Crystal, Case, Functional, Remark, Result
"aqueous MoO₂(OH)-OMoO₂OH + H₂PO₄⁻ reaction (Mo–O cleavage, MoO₃ cluster model)", "3 additional explicit water molecules, 1 M etchant, alternative to the lowest pathway found, incoming group binds to the metal first", LC-ωPBE-D3(BJ)/SMD//B3LYP-D4, "this method missed its lab check; the vibrations don't confirm a saddle; the metal has fewer neighbors than in many solids, so may react far more easily than its film; the metal may hold too few waters; ωB97M-V's barriers on metals are below measured ones; forms with a further bridge, which can be much lower, were left out", Gibbs energy barrier at 25 °C (largest rise from the reactants or any minimum reached first) 33.2 kJ/mol
amorphous HfO₂ surface with an F coverage of 6.7 nm⁻², "ligand transfer F* + CCl4 → Cl* + CFCl3, which hands Cl to a top Hf atom (originally bonded to 5 F and 1 O), surface unit cell of 1.19 nm²", HSE06-D3(BJ)//r2SCAN+rVV10, "r2SCAN+rVV10 missed its lab check on barriers; its electronic state is in doubt; one patch of a glass that a learned potential made; the barrier may be largely the molecule's release from another site; the saddle may be that of another motion; the surface is metastable, as it has a lower form", "activation barrier (from the adsorbed state) 1.62 eV; transition-state energy (relative to the separated reactants) 0.78 eV; reverse barrier (from the adsorbed products) 1.59 eV; overall barrier (largest rise from any state to a later one, desorption included) 1.62 eV"